Relaxed structures from a DFT study of the ligand transfer O* + COCl2 → O-COCl* + Cl*, which hands Cl to a top Hf atom (originally bonded to 6 O) on bare monoclinic HfO2(-111)

They can include metastable forms and reference structures, such as a clean host or a free molecule. Learned potentials proposed many of the starting structures, and made any amorphous part.

A slab (CCl2Hf36O73), relaxed in r2SCAN+rVV10 with the first 36 atoms held:
112
Lattice="11.8704 0 0 -4.9449 11.0328 0 0 0 25" pbc="T T F"
O 7.925 3.174 6
O 2.319 6.852 6
O -3.286 10.529 6
O 10.59 0.415 6.448
O 4.985 4.093 6.448
O -0.62 7.771 6.448
O 4.385 0.5 6.553
O -1.22 4.177 6.553
O 5.045 7.855 6.553
O 8.164 0.628 6.949
Hf 9.442 2.306 6.904
O 2.559 4.306 6.949
Hf 3.837 5.984 6.904
O -3.046 7.983 6.949
Hf -1.768 9.662 6.904
O 1.771 1.988 7.136
O 8.036 5.665 7.136
O 2.431 9.343 7.136
Hf 3.791 2.556 7.16
Hf -1.815 6.234 7.16
Hf 4.451 9.911 7.16
Hf 6.25 0.095 7.445
Hf 0.579 0.316 7.425
Hf 0.645 3.773 7.445
Hf 6.844 3.994 7.425
Hf 6.91 7.45 7.445
Hf 1.239 7.671 7.425
O 5.826 2.099 7.943
O 0.221 5.776 7.943
O 6.486 9.454 7.943
O -0.571 2.208 8.154
O 5.695 5.886 8.154
O 0.089 9.564 8.154
O 8.513 3.061 8.492
O 2.908 6.738 8.492
O -2.697 10.416 8.492
O 3.737 2.903 9.13
O -1.867 6.572 9.13
O 4.401 10.258 9.13
O 6.637 0.182 9.497
O 1.034 3.86 9.497
O 7.3 7.538 9.495
O 0.227 0.264 9.734
O 6.491 3.942 9.735
O 0.886 7.619 9.734
Hf 5.48 2.029 10.043
Hf -0.117 5.699 10.031
Hf 6.146 9.379 10.031
O 4.212 0.428 10.185
O -1.392 4.109 10.191
O 4.87 7.789 10.17
Hf -0.283 2.243 10.272
Hf 5.977 5.92 10.271
Hf 0.375 9.599 10.271
Hf 8.539 3.534 10.5
Hf 2.935 7.224 10.496
Hf -2.67 10.896 10.499
O 9.65 1.671 10.585
O 4.045 5.353 10.598
O -1.566 9.026 10.578
Hf 8.371 0.081 10.74
Hf -2.836 7.437 10.737
Hf 2.777 3.75 10.752
O 1.761 1.84 11.046
O 8.028 5.515 11.042
O 2.422 9.201 11.037
O 7.228 1.917 11.272
O 1.619 5.598 11.277
O -3.991 9.273 11.278
O 4.489 2.857 11.647
O -1.09 6.558 11.645
O 5.173 10.226 11.649
O -0.246 2.744 12.276
O 6.031 6.475 12.264
O 0.404 10.086 12.278
O 8.843 3.574 12.627
O 3.22 7.273 12.61
O -2.382 10.922 12.614
O 8.033 0.016 12.832
O -3.173 7.363 12.829
O 2.434 3.689 12.853
Hf 1.417 1.787 13.343
Hf 7.603 2.015 13.331
Hf 7.683 5.465 13.306
Hf 2.001 5.703 13.32
Hf 2.073 9.153 13.342
Hf -3.599 9.363 13.329
O 6.452 3.818 13.437
O 0.219 0.119 13.61
Hf -1.143 6.908 13.613
O 0.875 7.484 13.627
Hf 5.13 10.585 13.615
Hf 4.454 3.234 13.653
O 5.7 1.486 13.829
Hf -1.176 3.482 13.862
O 0.093 5.165 13.85
Hf 5.075 7.158 13.857
O 6.374 8.834 13.893
Hf -0.527 10.839 13.865
O 9.497 1.594 14.219
O 3.857 5.334 14.204
O -1.737 8.962 14.228
O 3.262 1.663 14.326
O -2.343 5.371 14.325
O 3.932 9.046 14.324
O 0.33 2.6 14.773
O 6.567 6.208 14.772
O 0.992 9.971 14.774
O 5.104 3.544 15.938
Cl 7.619 2.962 16.24
C 6.094 3.77 16.555
Cl 6.177 4.835 17.882

A slab (CCl2Hf36O73), relaxed in r2SCAN+rVV10 with the first 36 atoms held:
112
Lattice="11.8704 0 0 -4.9449 11.0328 0 0 0 25" pbc="T T F"
O 7.925 3.174 6
O 2.319 6.852 6
O -3.286 10.529 6
O 10.59 0.415 6.448
O 4.985 4.093 6.448
O -0.62 7.771 6.448
O 4.385 0.5 6.553
O -1.22 4.177 6.553
O 5.045 7.855 6.553
O 8.164 0.628 6.949
Hf 9.442 2.306 6.904
O 2.559 4.306 6.949
Hf 3.837 5.984 6.904
O -3.046 7.983 6.949
Hf -1.768 9.662 6.904
O 1.771 1.988 7.136
O 8.036 5.665 7.136
O 2.431 9.343 7.136
Hf 3.791 2.556 7.16
Hf -1.815 6.234 7.16
Hf 4.451 9.911 7.16
Hf 6.25 0.095 7.445
Hf 0.579 0.316 7.425
Hf 0.645 3.773 7.445
Hf 6.844 3.994 7.425
Hf 6.91 7.45 7.445
Hf 1.239 7.671 7.425
O 5.826 2.099 7.943
O 0.221 5.776 7.943
O 6.486 9.454 7.943
O -0.571 2.208 8.154
O 5.695 5.886 8.154
O 0.089 9.564 8.154
O 8.513 3.061 8.492
O 2.908 6.738 8.492
O -2.697 10.416 8.492
O 3.74 2.899 9.129
O -1.867 6.583 9.132
O 4.4 10.259 9.124
O 6.634 0.184 9.495
O 1.034 3.862 9.495
O 7.302 7.537 9.498
O 0.225 0.262 9.737
O 6.493 3.945 9.733
O 0.885 7.62 9.733
Hf 5.486 2.023 10.031
Hf -0.122 5.704 10.03
Hf 6.152 9.378 10.037
O 4.21 0.432 10.194
O -1.396 4.11 10.166
O 4.874 7.782 10.174
Hf -0.287 2.244 10.271
Hf 5.981 5.922 10.273
Hf 0.374 9.599 10.274
Hf 8.542 3.547 10.498
Hf 2.937 7.222 10.497
Hf -2.675 10.883 10.505
O 9.654 1.672 10.605
O 4.043 5.35 10.583
O -1.561 9.028 10.588
Hf 8.372 0.076 10.732
Hf 2.77 3.764 10.734
Hf -2.842 7.441 10.754
O 1.767 1.837 11.036
O 8.03 5.521 11.048
O 2.42 9.196 11.037
O 7.224 1.926 11.272
O 1.617 5.601 11.276
O -3.984 9.274 11.288
O 4.517 2.882 11.642
O -1.095 6.549 11.648
O 5.13 10.189 11.624
O -0.222 2.821 12.258
O 6.016 6.427 12.279
O 0.423 10.11 12.277
O 8.841 3.582 12.617
O 3.236 7.254 12.613
O -2.367 10.935 12.641
O 8.038 0.016 12.829
O 2.438 3.689 12.825
O -3.184 7.379 12.846
Hf 1.43 1.79 13.286
Hf 7.613 2.021 13.319
Hf 7.686 5.48 13.347
Hf 2.015 5.69 13.327
Hf 2.083 9.146 13.339
O 0.161 0.162 13.358
Hf -3.59 9.383 13.376
Hf 4.47 3.233 13.61
O 6.489 3.809 13.618
Hf -1.126 6.909 13.613
O 0.893 7.474 13.602
Hf 5.121 10.596 13.588
O 5.707 1.491 13.854
Hf -1.174 3.482 13.859
O 0.124 5.152 13.903
Hf 5.085 7.172 13.866
O 6.366 8.864 13.858
Hf -0.511 10.833 13.87
O 9.469 1.624 14.219
O 3.876 5.291 14.225
O -1.654 8.921 14.166
O 3.271 1.703 14.322
O -2.326 5.364 14.323
O 3.931 9.041 14.325
O 0.316 2.515 14.764
O 6.6 6.298 14.776
O 1.008 9.96 14.774
O -3.482 10.434 15.602
C 0.807 0.013 16.392
Cl 6.008 10.908 16.506
Cl 1.479 1.057 17.554

A slab (CCl2Hf36O73), relaxed in r2SCAN+rVV10 with the first 36 atoms held:
112
Lattice="11.8704 0 0 -4.9449 11.0328 0 0 0 25" pbc="T T F"
O 7.925 3.174 6
O 2.319 6.852 6
O -3.286 10.529 6
O 10.59 0.415 6.448
O 4.985 4.093 6.448
O -0.62 7.771 6.448
O 4.385 0.5 6.553
O -1.22 4.177 6.553
O 5.045 7.855 6.553
O 8.164 0.628 6.949
Hf 9.442 2.306 6.904
O 2.559 4.306 6.949
Hf 3.837 5.984 6.904
O -3.046 7.983 6.949
Hf -1.768 9.662 6.904
O 1.771 1.988 7.136
O 8.036 5.665 7.136
O 2.431 9.343 7.136
Hf 3.791 2.556 7.16
Hf -1.815 6.234 7.16
Hf 4.451 9.911 7.16
Hf 6.25 0.095 7.445
Hf 0.579 0.316 7.425
Hf 0.645 3.773 7.445
Hf 6.844 3.994 7.425
Hf 6.91 7.45 7.445
Hf 1.239 7.671 7.425
O 5.826 2.099 7.943
O 0.221 5.776 7.943
O 6.486 9.454 7.943
O -0.571 2.208 8.154
O 5.695 5.886 8.154
O 0.089 9.564 8.154
O 8.513 3.061 8.492
O 2.908 6.738 8.492
O -2.697 10.416 8.492
O 3.74 2.9 9.124
O -1.867 6.573 9.13
O 4.397 10.258 9.131
O 6.641 0.182 9.498
O 1.028 3.861 9.495
O 7.299 7.537 9.496
O 0.225 0.264 9.732
O 6.491 3.94 9.736
O 0.888 7.621 9.732
Hf 5.494 2.022 10.035
Hf -0.12 5.7 10.031
Hf 6.143 9.381 10.029
O 4.216 0.427 10.181
O -1.395 4.108 10.199
O 4.87 7.787 10.172
Hf -0.287 2.242 10.274
Hf 5.978 5.92 10.272
Hf 0.375 9.598 10.274
Hf 8.535 3.528 10.508
Hf 2.936 7.223 10.498
Hf -2.669 10.897 10.496
O 9.648 1.671 10.585
O 4.045 5.35 10.596
O -1.564 9.026 10.579
Hf 2.765 3.756 10.73
Hf -2.837 7.438 10.735
Hf 8.367 0.086 10.752
O 1.763 1.839 11.036
O 8.031 5.512 11.042
O 2.424 9.197 11.047
O 7.225 1.92 11.291
O 1.616 5.602 11.274
O -3.988 9.279 11.275
O 4.481 2.851 11.624
O -1.087 6.561 11.643
O 5.17 10.229 11.643
O -0.239 2.744 12.278
O 6.031 6.474 12.263
O 0.406 10.089 12.28
O 8.842 3.57 12.647
O 3.229 7.255 12.619
O -2.37 10.93 12.614
O 8.024 0.018 12.843
O 2.431 3.69 12.824
O -3.169 7.367 12.823
Hf 1.426 1.786 13.336
Hf 7.684 5.47 13.31
Hf 2.01 5.692 13.323
Hf 2.079 9.151 13.347
Hf -3.591 9.366 13.325
Hf 7.622 2.021 13.381
O 6.44 3.83 13.433
O 0.233 0.118 13.611
Hf 4.462 3.236 13.583
Hf -1.138 6.913 13.609
O 0.883 7.48 13.626
Hf 5.138 10.582 13.607
O 5.695 1.498 13.834
Hf -1.166 3.478 13.872
O 0.1 5.166 13.859
Hf 5.089 7.159 13.865
O 6.382 8.833 13.882
Hf -0.52 10.847 13.866
O 9.555 1.556 14.168
O 3.87 5.288 14.22
O -1.732 8.963 14.228
O 3.271 1.687 14.324
O -2.338 5.382 14.32
O 3.937 9.041 14.325
O 0.358 2.606 14.777
O 6.589 6.236 14.765
O 0.995 9.972 14.776
O 7.552 2.818 15.709
C 8.116 3.188 16.691
Cl 9.836 3.322 16.821
Cl 7.291 3.626 18.126

A slab (CCl2Hf36O73), relaxed in r2SCAN+rVV10 with the first 36 atoms held:
112
Lattice="11.8704 0 0 -4.9449 11.0328 0 0 0 25" pbc="T T F"
O 7.925 3.174 6
O 2.319 6.852 6
O -3.286 10.529 6
O 10.59 0.415 6.448
O 4.985 4.093 6.448
O -0.62 7.771 6.448
O 4.385 0.5 6.553
O -1.22 4.177 6.553
O 5.045 7.855 6.553
O 8.164 0.628 6.949
Hf 9.442 2.306 6.904
O 2.559 4.306 6.949
Hf 3.837 5.984 6.904
O -3.046 7.983 6.949
Hf -1.768 9.662 6.904
O 1.771 1.988 7.136
O 8.036 5.665 7.136
O 2.431 9.343 7.136
Hf 3.791 2.556 7.16
Hf -1.815 6.234 7.16
Hf 4.451 9.911 7.16
Hf 6.25 0.095 7.445
Hf 0.579 0.316 7.425
Hf 0.645 3.773 7.445
Hf 6.844 3.994 7.425
Hf 6.91 7.45 7.445
Hf 1.239 7.671 7.425
O 5.826 2.099 7.943
O 0.221 5.776 7.943
O 6.486 9.454 7.943
O -0.571 2.208 8.154
O 5.695 5.886 8.154
O 0.089 9.564 8.154
O 8.513 3.061 8.492
O 2.908 6.738 8.492
O -2.697 10.416 8.492
O 3.736 2.902 9.121
O -1.872 6.558 9.126
O 4.392 10.258 9.137
O 6.645 0.172 9.503
O 1.027 3.85 9.501
O 7.293 7.546 9.492
O 0.23 0.275 9.728
O 6.484 3.94 9.73
O 0.897 7.625 9.732
Hf 5.498 2.02 10.038
Hf -0.11 5.701 10.038
Hf 6.134 9.384 10.027
O 4.224 0.421 10.178
O 4.865 7.79 10.19
Hf -0.305 2.249 10.303
O -1.383 4.106 10.256
Hf 5.991 5.926 10.277
Hf 0.382 9.596 10.277
Hf 8.511 3.527 10.492
Hf 2.928 7.211 10.519
Hf -2.661 10.873 10.455
O 9.639 1.676 10.564
O 4.058 5.351 10.601
O -1.57 9.035 10.551
Hf 2.774 3.786 10.722
Hf -2.846 7.438 10.731
Hf 8.362 0.094 10.778
O 1.771 1.827 11.039
O 8.038 5.514 11.028
O 2.431 9.192 11.073
O 7.229 1.921 11.289
O 1.619 5.596 11.286
O -3.985 9.296 11.273
O 4.45 2.82 11.609
O -1.071 6.632 11.601
O 5.191 10.258 11.643
O 6.062 6.518 12.251
O 0.396 10.046 12.3
O -0.236 2.623 12.374
O 8.874 3.572 12.607
O 3.18 7.228 12.647
O -2.36 10.954 12.576
O 2.419 3.657 12.815
O -3.167 7.38 12.815
O 8.016 0.016 12.875
Hf 1.541 1.69 13.159
O 6.429 3.833 13.239
Hf -3.577 9.369 13.329
Hf 7.624 2.023 13.449
Hf 7.649 5.48 13.356
Hf 1.986 5.628 13.418
Hf 2.091 9.115 13.36
Hf 4.489 3.255 13.558
O -0.01 5.073 13.604
Hf -1.125 6.913 13.567
Hf 5.176 10.571 13.606
O 0.311 0.159 13.736
Hf -1.38 3.513 13.814
Hf 5.073 7.162 13.839
O 0.893 7.419 13.754
O 5.708 1.516 13.884
O 6.411 8.843 13.856
Hf -0.491 10.828 13.897
O 9.715 1.515 14.027
O 3.992 5.261 14.091
O -1.721 9.001 14.209
O 3.251 1.682 14.313
O -2.325 5.438 14.27
O 3.955 9.028 14.305
O 6.564 6.258 14.765
O 1.014 9.964 14.786
O 0.517 2.798 14.988
O 1.794 4.592 15.474
Cl 8.171 3.215 15.64
C 1.154 3.59 15.768
Cl 1.06 3.162 17.461

A slab (CCl2Hf36O73), relaxed in r2SCAN+rVV10 with the first 36 atoms held:
112
Lattice="11.8704 0 0 -4.9449 11.0328 0 0 0 25" pbc="T T F"
O 7.925 3.174 6
O 2.319 6.852 6
O -3.286 10.529 6
O 10.59 0.415 6.448
O 4.985 4.093 6.448
O -0.62 7.771 6.448
O 4.385 0.5 6.553
O -1.22 4.177 6.553
O 5.045 7.855 6.553
O 8.164 0.628 6.949
Hf 9.442 2.306 6.904
O 2.559 4.306 6.949
Hf 3.837 5.984 6.904
O -3.046 7.983 6.949
Hf -1.768 9.662 6.904
O 1.771 1.988 7.136
O 8.036 5.665 7.136
O 2.431 9.343 7.136
Hf 3.791 2.556 7.16
Hf -1.815 6.234 7.16
Hf 4.451 9.911 7.16
Hf 6.25 0.095 7.445
Hf 0.579 0.316 7.425
Hf 0.645 3.773 7.445
Hf 6.844 3.994 7.425
Hf 6.91 7.45 7.445
Hf 1.239 7.671 7.425
O 5.826 2.099 7.943
O 0.221 5.776 7.943
O 6.486 9.454 7.943
O -0.571 2.208 8.154
O 5.695 5.886 8.154
O 0.089 9.564 8.154
O 8.513 3.061 8.492
O 2.908 6.738 8.492
O -2.697 10.416 8.492
O 3.739 2.905 9.123
O -1.862 6.566 9.127
O 4.394 10.271 9.137
O 6.649 0.181 9.505
O 1.031 3.856 9.501
O 7.295 7.545 9.491
O 0.229 0.279 9.735
O 6.479 3.94 9.732
O 0.893 7.622 9.733
Hf 5.5 2.017 10.039
Hf -0.114 5.702 10.031
Hf 6.125 9.398 10.041
O 4.22 0.421 10.16
O -1.393 4.11 10.214
O 4.866 7.788 10.162
Hf -0.31 2.258 10.303
Hf 5.988 5.933 10.273
Hf 0.388 9.601 10.276
Hf 8.512 3.536 10.49
Hf 2.937 7.229 10.505
Hf -2.656 10.866 10.457
O 9.647 1.686 10.586
O 4.054 5.352 10.608
O -1.557 9.021 10.566
Hf 2.782 3.78 10.716
Hf -2.843 7.429 10.724
Hf 8.377 0.09 10.798
O 1.773 1.826 11.033
O 8.022 5.525 11.011
O 2.428 9.196 11.054
O -3.972 9.28 11.25
O 7.23 1.931 11.29
O 1.618 5.6 11.278
O 4.446 2.814 11.624
O -1.072 6.565 11.64
O 5.16 10.22 11.664
O 6.045 6.526 12.257
O 0.408 10.087 12.285
O -0.191 2.773 12.356
O 8.839 3.641 12.602
O 3.224 7.251 12.621
O -2.315 10.951 12.571
O 2.42 3.67 12.819
O -3.174 7.376 12.8
O 7.975 0.007 12.884
Hf 1.532 1.694 13.125
O 6.394 3.85 13.281
Hf 7.646 5.488 13.333
Hf 1.993 5.668 13.335
Hf -3.585 9.354 13.294
O 0.286 0.14 13.399
Hf 7.604 2.05 13.415
Hf 2.106 9.143 13.35
Hf 4.457 3.253 13.582
Hf -1.117 6.941 13.597
O 0.89 7.448 13.636
Hf 5.172 10.609 13.677
O 9.642 1.572 13.805
Hf -1.379 3.532 13.828
O 5.679 1.527 13.904
O 0.122 5.059 13.929
Hf 5.081 7.192 13.862
O 6.43 8.848 13.905
Hf -0.49 10.837 13.884
O 3.865 5.276 14.197
O -2.31 5.446 14.234
O -1.72 8.974 14.192
O 3.209 1.683 14.314
O 3.954 9.028 14.323
O 6.553 6.242 14.763
O 1 9.944 14.778
O 0.072 2.294 15.067
Cl 8.288 3.173 15.643
O 10.973 0.349 15.732
C -0.279 1.386 15.914
Cl 0.251 1.729 17.554

A slab (CCl2Hf36O73), relaxed in r2SCAN+rVV10 with the first 36 atoms held:
112
Lattice="11.8704 0 0 -4.9449 11.0328 0 0 0 25" pbc="T T F"
O 7.925 3.174 6
O 2.319 6.852 6
O -3.286 10.529 6
O 10.59 0.415 6.448
O 4.985 4.093 6.448
O -0.62 7.771 6.448
O 4.385 0.5 6.553
O -1.22 4.177 6.553
O 5.045 7.855 6.553
O 8.164 0.628 6.949
Hf 9.442 2.306 6.904
O 2.559 4.306 6.949
Hf 3.837 5.984 6.904
O -3.046 7.983 6.949
Hf -1.768 9.662 6.904
O 1.771 1.988 7.136
O 8.036 5.665 7.136
O 2.431 9.343 7.136
Hf 3.791 2.556 7.16
Hf -1.815 6.234 7.16
Hf 4.451 9.911 7.16
Hf 6.25 0.095 7.445
Hf 0.579 0.316 7.425
Hf 0.645 3.773 7.445
Hf 6.844 3.994 7.425
Hf 6.91 7.45 7.445
Hf 1.239 7.671 7.425
O 5.826 2.099 7.943
O 0.221 5.776 7.943
O 6.486 9.454 7.943
O -0.571 2.208 8.154
O 5.695 5.886 8.154
O 0.089 9.564 8.154
O 8.513 3.061 8.492
O 2.908 6.738 8.492
O -2.697 10.416 8.492
O 3.733 2.887 9.13
O -1.879 6.537 9.127
O 4.394 10.245 9.13
O 6.638 0.177 9.501
O 1.026 3.848 9.508
O 7.29 7.539 9.492
O 0.228 0.277 9.734
O 6.491 3.938 9.73
O 0.886 7.613 9.727
Hf 5.484 2.025 10.03
Hf -0.107 5.7 10.042
Hf 6.139 9.381 10.03
O 4.227 0.425 10.214
O 4.867 7.789 10.208
Hf -0.303 2.246 10.34
O -1.376 4.1 10.284
Hf 5.985 5.922 10.265
Hf 0.379 9.587 10.274
Hf 8.534 3.53 10.497
Hf 2.923 7.199 10.518
O -1.578 9.034 10.526
Hf -2.668 10.872 10.458
O 9.628 1.671 10.563
O 4.047 5.349 10.565
Hf 8.368 0.066 10.746
Hf 2.773 3.787 10.74
Hf -2.842 7.443 10.725
O 1.784 1.828 11.042
O 8.031 5.507 11.036
O 2.423 9.175 11.04
O 7.227 1.923 11.285
O 1.616 5.587 11.294
O -3.99 9.298 11.264
O 4.519 2.888 11.63
O -1.072 6.644 11.599
O 5.19 10.265 11.637
O 6.013 6.434 12.255
O 0.372 9.983 12.301
O -0.267 2.54 12.412
O -2.385 10.931 12.584
O 8.843 3.563 12.653
O 3.164 7.215 12.653
O 2.423 3.643 12.817
O -3.186 7.392 12.79
O 3.043 10.987 12.814
Hf 1.516 1.676 13.168
Hf 7.61 1.96 13.333
Hf 7.635 5.483 13.327
Hf -3.607 9.362 13.333
Hf 1.974 5.612 13.439
Hf 2.071 9.085 13.358
Hf 4.491 3.22 13.597
O 6.5 3.772 13.585
O -0.032 5.069 13.602
Hf -1.147 6.912 13.569
Hf 5.133 10.572 13.608
O 0.27 0.141 13.754
O 5.708 1.448 13.837
Hf 5.059 7.146 13.85
O 0.878 7.397 13.763
O 6.367 8.831 13.799
Hf -1.371 3.551 13.94
Hf -0.508 10.794 13.895
O 9.505 1.506 14.103
O 3.992 5.243 14.099
O -2.383 5.454 14.225
O -1.748 8.979 14.217
O 3.276 1.661 14.301
O 3.937 9.027 14.31
O 6.581 6.295 14.756
O 1.002 9.936 14.785
O 0.691 2.756 14.907
O 1.801 4.618 15.482
C 1.33 3.507 15.721
Cl 10.009 3.477 16.32
Cl 1.57 2.852 17.308

A slab (CCl2Hf36O73), relaxed in r2SCAN+rVV10 with the first 36 atoms held:
112
Lattice="11.8704 0 0 -4.9449 11.0328 0 0 0 25" pbc="T T F"
O 7.925 3.174 6
O 2.319 6.852 6
O -3.286 10.529 6
O 10.59 0.415 6.448
O 4.985 4.093 6.448
O -0.62 7.771 6.448
O 4.385 0.5 6.553
O -1.22 4.177 6.553
O 5.045 7.855 6.553
O 8.164 0.628 6.949
Hf 9.442 2.306 6.904
O 2.559 4.306 6.949
Hf 3.837 5.984 6.904
O -3.046 7.983 6.949
Hf -1.768 9.662 6.904
O 1.771 1.988 7.136
O 8.036 5.665 7.136
O 2.431 9.343 7.136
Hf 3.791 2.556 7.16
Hf -1.815 6.234 7.16
Hf 4.451 9.911 7.16
Hf 6.25 0.095 7.445
Hf 0.579 0.316 7.425
Hf 0.645 3.773 7.445
Hf 6.844 3.994 7.425
Hf 6.91 7.45 7.445
Hf 1.239 7.671 7.425
O 5.826 2.099 7.943
O 0.221 5.776 7.943
O 6.486 9.454 7.943
O -0.571 2.208 8.154
O 5.695 5.886 8.154
O 0.089 9.564 8.154
O 8.513 3.061 8.492
O 2.908 6.738 8.492
O -2.697 10.416 8.492
O 3.733 2.887 9.13
O -1.879 6.536 9.127
O 4.394 10.245 9.13
O 6.638 0.177 9.501
O 1.026 3.848 9.508
O 7.29 7.539 9.492
O 0.228 0.277 9.734
O 6.492 3.938 9.73
O 0.886 7.613 9.727
Hf 5.485 2.025 10.03
Hf -0.107 5.7 10.042
Hf 6.139 9.38 10.03
O 4.227 0.425 10.214
O 4.867 7.789 10.208
Hf -0.303 2.246 10.34
O -1.376 4.1 10.284
Hf 5.985 5.922 10.265
Hf 0.379 9.587 10.274
Hf 8.534 3.53 10.497
Hf 2.923 7.199 10.518
O -1.578 9.034 10.526
Hf -2.668 10.872 10.458
O 9.628 1.671 10.563
O 4.047 5.349 10.565
Hf 8.368 0.066 10.746
Hf 2.773 3.787 10.74
Hf -2.842 7.443 10.725
O 1.784 1.828 11.042
O 8.031 5.507 11.036
O 2.423 9.175 11.04
O 7.227 1.923 11.284
O 1.616 5.587 11.294
O -3.99 9.298 11.264
O 4.519 2.888 11.63
O -1.072 6.644 11.599
O 5.19 10.265 11.637
O 6.013 6.434 12.255
O 0.372 9.984 12.301
O -0.267 2.54 12.412
O -2.385 10.931 12.584
O 8.843 3.563 12.653
O 3.165 7.215 12.653
O 2.423 3.644 12.817
O -3.186 7.392 12.79
O 3.043 10.987 12.814
Hf 1.516 1.676 13.168
Hf 7.61 1.96 13.333
Hf 7.635 5.483 13.327
Hf -3.606 9.362 13.333
Hf 1.974 5.612 13.439
Hf 2.071 9.085 13.358
Hf 4.492 3.22 13.597
O 6.5 3.772 13.584
O -0.032 5.069 13.601
Hf -1.146 6.912 13.568
Hf 5.133 10.572 13.608
O 0.27 0.141 13.754
O 5.709 1.448 13.837
Hf 5.059 7.146 13.85
O 0.878 7.397 13.763
O 6.367 8.831 13.799
Hf -1.371 3.551 13.94
Hf -0.507 10.794 13.896
O 9.505 1.507 14.103
O 3.992 5.243 14.099
O -2.383 5.454 14.225
O -1.748 8.979 14.217
O 3.276 1.661 14.301
O 3.937 9.027 14.31
O 6.581 6.294 14.756
O 1.003 9.936 14.785
O 0.692 2.756 14.907
O 1.801 4.619 15.483
C 1.331 3.507 15.721
Cl 10.01 3.477 16.321
Cl 1.572 2.851 17.307
